Relaxed structures from a DFT study of these cases:
- H in place of one Si atom in the top plane of the Co/Si-terminated CoSi2(110) surface; H sits at the side of the vacancy
- H in place of one Si atom 1.9 Å below the Co/Si-terminated CoSi2(110) surface
- H in place of one Si atom 3.8 Å below the Co/Si-terminated CoSi2(110) surface

They can include metastable forms, forms that only their symmetry keeps from distorting, and reference structures, such as a clean host or a free molecule. Many lattices were held, and may come from another functional. Learned potentials proposed many of the starting structures, and made any amorphous part.

A slab (24 Co, 1 H and 47 Si atoms), relaxed in rev-vdW-DF2 with the first 24 atoms held:
72
Lattice="9.2596 0 0 -3.0865 8.73 0 0 0 23" pbc="T T F"
Si 0.772 1.091 5.5
Co 3.086 1.091 5.5
Si 5.401 1.091 5.5
Co 0 3.274 5.5
Si 2.315 3.274 5.5
Si 6.945 3.274 5.5
Si -0.772 5.456 5.5
Si 3.858 5.456 5.5
Co 6.173 5.456 5.5
Si 0.772 7.639 5.5
Co 3.086 7.639 5.5
Si 5.402 7.639 5.5
Co 0 0 7.39
Si 2.315 0 7.39
Si 6.945 0 7.39
Si -0.772 2.183 7.39
Si 3.858 2.183 7.39
Co 6.173 2.183 7.39
Si 0.772 4.365 7.39
Co 3.087 4.365 7.39
Si 5.401 4.365 7.39
Si -2.315 6.548 7.39
Co 0 6.548 7.39
Si 2.315 6.548 7.39
Si 0.774 1.095 9.284
Co 3.096 1.09 9.281
Si 5.415 1.1 9.296
Co -0.002 3.271 9.309
Si 2.312 3.268 9.281
Si 6.948 3.278 9.284
Si -0.776 5.451 9.281
Si 3.855 5.459 9.279
Co 6.168 5.464 9.281
Si 0.775 7.637 9.279
Co 3.09 7.644 9.271
Si 5.405 7.654 9.296
Si 2.305 6.534 11.136
Co 0.003 0.031 11.189
Si 6.95 0.009 11.161
Si 3.871 2.186 11.173
Co 6.201 2.196 11.189
Si 0.765 4.356 11.212
Co 3.081 4.355 11.159
Si 5.394 4.361 11.158
Co -0.008 6.539 11.159
Si -2.317 6.561 11.174
Si -0.773 8.721 11.157
Si -0.741 2.226 11.252
Co 3.097 1.061 13.021
Co 6.14 5.457 13.023
Co 3.07 7.615 12.991
Si 0.777 1.086 13.107
Si 5.42 1.082 13.091
Si 2.354 3.271 13.089
Si 6.938 3.277 13.107
Si 3.831 5.446 13.074
Si -0.787 5.493 13.09
Si 0.771 7.61 13.074
Si 5.386 7.654 13.091
Co 0.053 3.35 13.19
H 0.176 3.524 14.786
Si 8.432 2.106 14.882
Si 3.86 2.151 14.908
Si 5.39 4.34 14.908
Co 3.129 4.368 14.939
Si 6.915 6.542 14.906
Co -0.012 6.591 14.939
Si 2.318 6.553 14.949
Si 3.794 8.639 14.946
Si -0.791 8.715 14.909
Co 6.166 2.153 14.963
Co 6.147 8.716 14.963

A slab (24 Co, 1 H and 47 Si atoms), relaxed in rev-vdW-DF2 with the first 24 atoms held:
72
Lattice="9.2596 0 0 -3.0865 8.73 0 0 0 23" pbc="T T F"
Si 0.772 1.091 5.5
Co 3.086 1.091 5.5
Si 5.401 1.091 5.5
Co 0 3.274 5.5
Si 2.315 3.274 5.5
Si 6.945 3.274 5.5
Si -0.772 5.456 5.5
Si 3.858 5.456 5.5
Co 6.173 5.456 5.5
Si 0.772 7.639 5.5
Co 3.086 7.639 5.5
Si 5.402 7.639 5.5
Co 0 0 7.39
Si 2.315 0 7.39
Si 6.945 0 7.39
Si -0.772 2.183 7.39
Si 3.858 2.183 7.39
Co 6.173 2.183 7.39
Si 0.772 4.365 7.39
Co 3.087 4.365 7.39
Si 5.401 4.365 7.39
Si -2.315 6.548 7.39
Co 0 6.548 7.39
Si 2.315 6.548 7.39
Si 0.78 1.1 9.28
Co 3.099 1.088 9.284
Si 5.418 1.098 9.297
Co -0.004 3.272 9.313
Si 2.314 3.267 9.281
Si 6.947 3.277 9.283
Si -0.782 5.451 9.272
Si 3.848 5.451 9.287
Co 6.159 5.464 9.275
Si 0.776 7.637 9.279
Co 3.09 7.639 9.275
Si 5.403 7.658 9.294
Si 2.31 6.528 11.145
Si 6.929 6.577 11.148
Co 0.012 0.048 11.187
Si 6.961 0.014 11.159
Si 3.873 2.173 11.183
Co 6.205 2.198 11.193
Co 3.073 4.339 11.175
Si 0.771 4.357 11.204
Si 5.386 4.355 11.152
Co -0.01 6.53 11.155
Si -0.764 8.72 11.163
Si -0.738 2.232 11.265
Co 3.113 1.041 13.039
Si -0.835 5.487 13.032
Co 6.143 5.455 12.998
Co 3.087 7.623 12.989
Si 0.796 1.103 13.116
Si 5.434 1.081 13.098
Si 2.352 3.251 13.119
Si 6.938 3.28 13.111
Si 3.835 5.445 13.078
Si 0.792 7.592 13.067
Si 5.402 7.65 13.084
Co 0.053 3.36 13.214
H 0.117 4.65 14.333
Si 8.44 2.071 14.873
Si 3.866 2.161 14.904
Co 3.138 4.379 14.947
Si 5.4 4.365 14.922
Co 0.032 6.469 14.877
Si 6.935 6.5 14.922
Si -0.755 8.613 14.901
Si 3.831 8.661 14.946
Co 6.186 8.687 14.95
Co 6.169 2.17 14.969
Si 2.368 6.576 14.964

A slab (24 Co, 1 H and 47 Si atoms), relaxed in rev-vdW-DF2 with the first 24 atoms held:
72
Lattice="9.2596 0 0 -3.0865 8.73 0 0 0 23" pbc="T T F"
Si 0.772 1.091 5.5
Co 3.086 1.091 5.5
Si 5.401 1.091 5.5
Co 0 3.274 5.5
Si 2.315 3.274 5.5
Si 6.945 3.274 5.5
Si -0.772 5.456 5.5
Si 3.858 5.456 5.5
Co 6.173 5.456 5.5
Si 0.772 7.639 5.5
Co 3.086 7.639 5.5
Si 5.402 7.639 5.5
Co 0 0 7.39
Si 2.315 0 7.39
Si 6.945 0 7.39
Si -0.772 2.183 7.39
Si 3.858 2.183 7.39
Co 6.173 2.183 7.39
Si 0.772 4.365 7.39
Co 3.087 4.365 7.39
Si 5.401 4.365 7.39
Si -2.315 6.548 7.39
Co 0 6.548 7.39
Si 2.315 6.548 7.39
Si 0.776 1.096 9.28
Co 3.096 1.09 9.28
Si 5.408 1.095 9.29
Co -0.004 3.27 9.302
Si 2.314 3.269 9.282
Si 6.946 3.273 9.287
Si 3.855 5.45 9.288
Si -0.778 5.452 9.275
Co 6.167 5.456 9.287
Si 0.773 7.635 9.278
Co 3.088 7.639 9.28
Si 5.398 7.641 9.283
Co 0 0.014 11.168
Si 6.947 0.002 11.175
Si -0.758 2.205 11.228
Si 3.854 2.173 11.189
Co 6.183 2.187 11.189
Co 3.081 4.349 11.173
Si 0.773 4.362 11.19
Si 5.394 4.361 11.173
Si -2.315 6.548 11.178
Co -0.006 6.54 11.157
Si 2.309 6.532 11.151
Si -0.777 8.721 11.151
Co 3.082 1.036 13.046
Co 6.165 5.458 13.047
Co 3.06 7.61 13.034
Si 5.37 7.646 13.045
Si 0.769 1.074 13.1
Si 5.403 1.079 13.089
Co 0.025 3.299 13.114
Si 2.309 3.253 13.099
Si 6.935 3.268 13.113
Si -0.78 5.444 13.071
Si 3.843 5.428 13.077
Si 0.75 7.58 13.089
Si 8.438 2.093 14.84
Si 3.855 2.154 14.895
Si 5.349 4.347 14.913
Co 3.087 4.351 14.927
Si 2.254 6.497 14.891
Si -0.805 8.608 14.886
Si 3.834 8.702 14.922
Co 6.147 8.662 14.93
Co 6.144 2.162 14.963
Co -0.023 6.458 14.952
Si 6.877 6.505 14.974
H -1.258 5.783 15.924

A slab (24 Co, 1 H and 47 Si atoms), relaxed in rev-vdW-DF2 with the first 24 atoms held:
72
Lattice="9.2596 0 0 -3.0865 8.73 0 0 0 23" pbc="T T F"
Si 0.772 1.091 5.5
Co 3.086 1.091 5.5
Si 5.401 1.091 5.5
Co 0 3.274 5.5
Si 2.315 3.274 5.5
Si 6.945 3.274 5.5
Si -0.772 5.456 5.5
Si 3.858 5.456 5.5
Co 6.173 5.456 5.5
Si 0.772 7.639 5.5
Co 3.086 7.639 5.5
Si 5.402 7.639 5.5
Co 0 0 7.39
Si 2.315 0 7.39
Si 6.945 0 7.39
Si -0.772 2.183 7.39
Si 3.858 2.183 7.39
Co 6.173 2.183 7.39
Si 0.772 4.365 7.39
Co 3.087 4.365 7.39
Si 5.401 4.365 7.39
Si -2.315 6.548 7.39
Co 0 6.548 7.39
Si 2.315 6.548 7.39
Si 0.77 1.088 9.271
Co 3.082 1.072 9.273
Si 5.385 1.093 9.276
Co -0.017 3.263 9.273
Si 2.313 3.271 9.273
Si 6.905 3.295 9.281
Si -0.765 5.442 9.276
Si 3.863 5.463 9.276
Co 6.177 5.503 9.311
Si 0.805 7.608 9.281
Co 3.129 7.659 9.311
Si 5.452 7.709 9.367
Si 8.359 2.202 11.083
Si -0.71 8.614 11.083
Si 6.955 0.028 11.175
Si 3.793 2.169 11.184
Co 6.084 2.184 11.186
Si 0.781 4.299 11.185
Co 3.098 4.382 11.179
Si 5.408 4.385 11.183
Co 0.032 6.463 11.186
Si -2.291 6.566 11.175
Si 2.333 6.561 11.183
Co 0.119 0.167 11.36
H 0.904 1.281 12.775
Co 2.7 1.069 12.975
Co 0.109 2.9 12.975
Si 5.365 7.585 12.953
Si 5.21 1.106 13.068
Si 6.968 3.233 13.062
Si 2.353 3.327 13.104
Si -0.693 5.28 13.068
Si 3.859 5.457 13.086
Co 6.215 5.459 13.106
Si 0.727 7.647 13.062
Co 3.076 7.679 13.106
Co 0.311 0.438 14.133
Si 7.264 0.215 14.652
Si -2.217 6.92 14.652
Si 5.328 4.292 14.846
Si 2.272 6.453 14.846
Si 3.758 2.107 14.913
Co 6.113 2.17 14.895
Si 0.735 4.245 14.913
Co 0.01 6.486 14.895
Si 8.418 2.302 15.018
Co 3.074 4.347 14.967
Si -0.634 8.703 15.018

A slab (24 Co, 1 H and 47 Si atoms), relaxed in rev-vdW-DF2 with the first 24 atoms held:
72
Lattice="9.2596 0 0 -3.0865 8.73 0 0 0 23" pbc="T T F"
Si 0.772 1.091 5.5
Co 3.086 1.091 5.5
Si 5.401 1.091 5.5
Co 0 3.274 5.5
Si 2.315 3.274 5.5
Si 6.945 3.274 5.5
Si -0.772 5.456 5.5
Si 3.858 5.456 5.5
Co 6.173 5.456 5.5
Si 0.772 7.639 5.5
Co 3.086 7.639 5.5
Si 5.402 7.639 5.5
Co 0 0 7.39
Si 2.315 0 7.39
Si 6.945 0 7.39
Si -0.772 2.183 7.39
Si 3.858 2.183 7.39
Co 6.173 2.183 7.39
Si 0.772 4.365 7.39
Co 3.087 4.365 7.39
Si 5.401 4.365 7.39
Si -2.315 6.548 7.39
Co 0 6.548 7.39
Si 2.315 6.548 7.39
Si 5.336 7.643 9.204
Si 0.777 1.008 9.32
Co 3.095 1.101 9.271
Si 5.396 1.069 9.265
Co 0.003 3.189 9.298
Si 2.308 3.26 9.266
Si 6.945 3.292 9.261
Si -0.75 5.4 9.257
Si 3.876 5.451 9.258
Si 0.732 7.618 9.304
Co 3.039 7.61 9.285
Co 6.222 5.537 9.421
H 6.237 6.595 10.982
Co 6.221 2.132 11.138
Si 3.874 2.173 11.148
Si 5.361 4.25 11.107
Si 0.773 4.377 11.126
Co 3.076 4.372 11.138
Si 3.895 8.694 11.13
Si 8.544 1.995 11.158
Co -0.161 6.52 11.176
Si 2.19 6.537 11.164
Co 6.245 8.406 11.178
Si -0.747 8.722 11.151
Co 6.364 5.744 12.495
Co 3.102 1.099 13
Co 0.031 3.212 12.954
Si 6.984 3.351 12.962
Si 3.923 5.505 12.969
Co 3.058 7.651 12.989
Si 0.8 1.031 13.065
Si 5.415 1.108 13.063
Si 2.341 3.28 13.056
Si -0.685 5.417 13.096
Si 0.743 7.639 13.078
Si 5.348 7.701 13.155
Si 5.535 4.548 14.705
Co 6.203 2.312 14.826
Co 3.198 4.422 14.829
Si 6.936 6.517 14.774
Si 2.364 0.051 14.95
Si 6.914 0.058 14.912
Si -0.729 2.213 14.904
Si 3.878 2.199 14.883
Si 0.829 4.334 14.885
Co 0.005 6.538 14.932
Si 2.329 6.574 14.905
Co 0.013 0.012 14.953

A slab (24 Co, 1 H and 47 Si atoms), relaxed in rev-vdW-DF2 with the first 24 atoms held:
72
Lattice="9.2596 0 0 -3.0865 8.73 0 0 0 23" pbc="T T F"
Si 0.772 1.091 5.5
Co 3.086 1.091 5.5
Si 5.401 1.091 5.5
Co 0 3.274 5.5
Si 2.315 3.274 5.5
Si 6.945 3.274 5.5
Si -0.772 5.456 5.5
Si 3.858 5.456 5.5
Co 6.173 5.456 5.5
Si 0.772 7.639 5.5
Co 3.086 7.639 5.5
Si 5.402 7.639 5.5
Co 0 0 7.39
Si 2.315 0 7.39
Si 6.945 0 7.39
Si -0.772 2.183 7.39
Si 3.858 2.183 7.39
Co 6.173 2.183 7.39
Si 0.772 4.365 7.39
Co 3.087 4.365 7.39
Si 5.401 4.365 7.39
Si -2.315 6.548 7.39
Co 0 6.548 7.39
Si 2.315 6.548 7.39
Si 0.772 1.033 9.308
Co 3.098 1.107 9.279
Si 5.404 1.089 9.275
Co 0.011 3.21 9.294
Si 2.312 3.276 9.275
Si 6.948 3.281 9.268
Si -0.78 5.406 9.252
Si 3.864 5.462 9.268
Co 6.186 5.474 9.3
Si 0.717 7.619 9.308
Co 3.023 7.627 9.294
Si 5.357 7.614 9.252
Si 5.376 4.328 11.115
Si 0.747 4.395 11.137
Si 3.895 8.716 11.137
Si 2.36 0.064 11.157
Si -0.717 2.049 11.174
Si 3.892 2.23 11.157
Co 6.222 2.16 11.154
Co 3.05 4.403 11.155
Co -0.215 6.53 11.188
Si 2.171 6.554 11.174
Co 6.229 8.521 11.188
H -1.747 7.35 11.326
Co 6.292 5.624 12.739
Co 3.102 1.113 13
Co 0.04 3.24 12.983
Si 6.977 3.338 13.007
Si 3.909 5.508 13.008
Co 3.042 7.665 12.984
Si 0.793 1.058 13.09
Si 5.416 1.131 13.082
Si 2.348 3.301 13.082
Si -0.707 5.435 13.144
Si 0.733 7.647 13.09
Si 5.36 7.692 13.144
Si 5.522 4.534 14.763
Si 6.922 0.042 14.902
Si -0.739 2.228 14.916
Si 3.877 2.209 14.896
Co 6.201 2.294 14.881
Si 0.819 4.357 14.902
Co 3.183 4.428 14.881
Si 6.94 6.54 14.859
Si 2.347 6.592 14.916
Co 0.012 0.029 14.972
Si 2.361 0.065 14.954
Co 0.024 6.568 14.972
